| formula | space group | theory | energy width ΔE of the hyperbolic window [eV] | average interband dielectric loss factor ε″ over the 800–2500 nm band |
|---|---|---|---|---|
| orthorhombic SrCaCuGa | Amm2 | r²SCAN | 0.00 | 21 |